Calculated properties

At the r2SCAN level, an arsenic atom occupying a tin lattice site (As_Sn) in BaIn2Ir4Sn4 (I-42m, #121) (1 in 12) shows a substitution energy E_sub of -0.06 eV. According to LDA, As substituting for Se (6-fold site) in Sb2SeTe2 (P-1) (1 in 6) has a substitution energy E_sub of 0.92 eV.